| formula | symmetry | case | method | remark | result | measured |
|---|---|---|---|---|---|---|
| Y5Ru2Bi | I4/mcm | - | DFT-r2SCAN | - | ratio of the two largest principal plasma energies (smaller/larger) 0.87; solar absorptance of a flat surface 45 %; visible light transmittance of a film 10 nm thick 25 %; −ε_1/ε_2 at 633 nm 0.00; reflectance R at λ = 633 nm 53 %; polarization-dependent reflectance difference (633 nm) 5 points | - |
| AuPt₂Ba | R3̄m | (011̄8)-oriented surface | DFT-r2SCAN | - | work function Φ 2.86 eV | - |
| Hf₃GeO₈ | P4̄3m | - | DFT-r2SCAN | - | maximum thickness-extensional electromechanical coupling k_t² 1.4 %; maximum longitudinal piezoelectric strain coefficient 5.5 pC/N; e_33,max 0.94 C/m2; highest e31,f of a substrate-clamped film 1.11 C/m2; maximum piezoelectric voltage constant g_33 30.2 mV m/N; highest thin-film figure of merit for energy harvesting (e31,f²/ε) 6.9 GPa | - |
| BiNa₃Sb₂Se₆ | P1̄ | (121̄)-oriented surface | DFT-r2SCAN | - | E_surf 0.28 J m-2 | - |
| FeSbO2F2 | C2/c | - | HSE06 with spin-orbit coupling where it matters, at 300 K | without spin-orbit coupling | HSE06 hole DOS mass 3.21 mₑ | - |
| ScCaO₂ | Fd3̄m | - | r2SCAN, for the best-conducting or the mean polarisation | - | lowest plasmon energy ħω_p (highest-conductivity or averaged polarization) 2.80 eV | - |
| rhombohedral lead zirconium oxide | R3c | gap: G0W0, wavelength: 589, thickness: 500 | an independent-particle absorption spectrum (r2SCAN+rVV10, shifted to G0W0's gap) | - | calculated offset of the absorption edge above E_g 0.00 eV; refractive index at 589 nm 2.34; birefringence at a wavelength of 589 nm 0.032 | PbZrO3 (Pbam): refractive index 2.16 (at 589 nm, least principal value) |
| BONH₂ | Pna2₁ | - | r2SCAN, static, by perturbation theory | - | largest zero-frequency second-harmonic coefficient d for co-polarized fields 1.50 pm/V; powder-averaged static SHG coefficient 1.28 pm/V | - |
| Cu₅Ag₃O₄ | C2/m | temperature: 300 | r2SCAN+U | - | largest eigenvalue of κ_lat (r2SCAN+U, phonon BTE, T = 300 K) 1.65 W/(m·K); average lattice thermal conductivity of the isotopically pure crystal at 300 K (BTE, r2SCAN+U) 1.37 W/(m·K); 4-phonon to total scattering rate ratio τ_4ph⁻¹/τ_tot⁻¹ for heat-carrying modes (phonon BTE, r2SCAN+U, 300 K) 26.0 %; r2SCAN+U BTE phonon MFP at 50% thermal conductivity accumulation at 300 K 2.7 nm; lattice thermal conductivity along the a axis at 300 K from the Boltzmann transport equation with r2SCAN+U 1.60 W/(m·K); lattice thermal conductivity along the b axis at 300 K (BTE, r2SCAN+U) 1.42 W/(m·K) | - |
| γ-NiZrH₃ | - | - | DFT-r2SCAN | - | ΔH_f -0.49 eV per atom | - |
| Ba₂SiP₄ | I4̄2d | - | r2SCAN+rVV10 | - | incompressibility 55 GPa | - |
| GaVSi | Cmcm | - | r2SCAN+D4 | - | atomic volume 13.4 Å3/atom | - |